Simulation summary

Q: What does r2SCAN shifted to the HSE06 gap give for NaCr2PaO8 (I-4m2)?
A: The computed optical absorption onset relative to E_g is 0.11 eV, the energy at which direct absorption first reaches 10 per micrometre is 2.61 eV, the direct-transition absorption coefficient α(589 nm) is 0.00 per μm and the ideal solar cell efficiency η (thickness L = 0.5 μm, direct absorption) is 10.0 %.

Task: estimate the r2SCAN shifted to the HSE06 gap result for Ca3CrTa3N8 (R-3m).
Answer: computed optical absorption onset relative to E_g 0.00 eV, energy at which direct absorption first reaches 10 per micrometre 1.66 eV, direct-transition absorption coefficient α(589 nm) 13 per μm and ideal solar cell efficiency η (thickness L = 0.5 μm, direct absorption) 33.0 %

Task: estimate the r2SCAN shifted to the HSE06 gap result for CmMnSbO (P4/nmm).
Answer: computed optical absorption onset relative to E_g 0.40 eV, energy at which direct absorption first reaches 10 per micrometre 2.21 eV, direct-transition absorption coefficient α(589 nm) 6.3 per μm and ideal solar cell efficiency η (thickness L = 0.5 μm, direct absorption) 20.7 %

Task: estimate the r2SCAN+rVV10 shifted to the HSE06 gap result for CsSrVS₄ (P2₁/m).
Answer: computed optical absorption onset relative to E_g 0.25 eV, energy at which direct absorption first reaches 10 per micrometre 2.84 eV, direct-transition absorption coefficient α(589 nm) 0.00 per μm and ideal solar cell efficiency η (thickness L = 0.5 μm, direct absorption) 8.7 %

Q: What does r2SCAN shifted to the HSE06 gap + SOC give for PbSe (Cm)?
A: The computed optical absorption onset relative to E_g is 0.14 eV, the energy at which direct absorption first reaches 10 per micrometre is 1.74 eV, the direct-transition absorption coefficient α(589 nm) is 25 per μm and the ideal solar cell efficiency η (thickness L = 0.5 μm, direct absorption) is 27.2 %.

Q: What does r2SCAN+rVV10 shifted to the HSE06 gap give for Rb2SeS (Cmcm)?
A: The computed optical absorption onset relative to E_g is 0.44 eV, the energy at which direct absorption first reaches 10 per micrometre is 5.06 eV, the direct-transition absorption coefficient α(589 nm) is 0.34 per μm and the ideal solar cell efficiency η (thickness L = 0.5 μm, direct absorption) is 13.5 %.

Q: What does r2SCAN+rVV10 shifted to the HSE06 gap give for Rb₂SrPaTe₄ (P2/m)?
A: The computed optical absorption onset relative to E_g is 1.10 eV, the energy at which direct absorption first reaches 10 per micrometre is 3.69 eV, the direct-transition absorption coefficient α(589 nm) is 0.18 per μm and the ideal solar cell efficiency η (thickness L = 0.5 μm, direct absorption) is 7.9 %.

Q: What does r2SCAN+rVV10 shifted to the HSE06 gap give for BiInSeS2 (P21/m)?
A: The computed optical absorption onset relative to E_g is 0.44 eV, the energy at which direct absorption first reaches 10 per micrometre is 2.61 eV, the direct-transition absorption coefficient α(589 nm) is 0.00 per μm and the ideal solar cell efficiency η (thickness L = 0.5 μm, direct absorption) is 12.5 %.